Computed values

r²SCAN predicts that CuNi2Si [Fm-3m] has a formation energy of -0.34 eV/atom.

r²SCAN predicts that Ta2VTiC2 [P3m1] has a formation energy of -0.65 eV/atom.

r²SCAN predicts that tetragonal GaAl$_2$As$_2$Sb [I-4m2] has a formation energy of -0.42 eV/atom.

r²SCAN predicts that rhombohedral AlHfCN [R3m] has a formation energy of -0.99 eV/atom.

PET-OMat-S (machine-learned potential) gives NiAgIr2 [P4/mmm] a formation energy of 0.41 eV/atom.

r²SCAN predicts that rhombohedral K$_4$CdAs$_2$ [R-3m] has a formation energy of -0.55 eV/atom.

PET-OMat-S (machine-learned potential) predicts that tetragonal BInN$_2$ [I-42d] has a formation energy of -0.28 eV/atom.

PET-MAD-S 1.6 (machine-learned potential) gives trigonal TaMo$_2$CN$_2$ [P3m1] a formation energy of -0.59 eV/atom.

r²SCAN predicts that ThCr2Si2-type YIr$_2$Si$_2$ has a formation energy of -1.18 eV/atom.

PBEsol gives IrSn2 [Fm-3m] a formation energy of -0.31 eV/atom.

r2SCAN+rVV10 predicts that Fe2ZrSi2 [I4/mmm] has a formation energy of -0.51 eV/atom.

r²SCAN gives hexagonal MoAl$_2$ [P6/mmm] a formation energy of -0.18 eV/atom.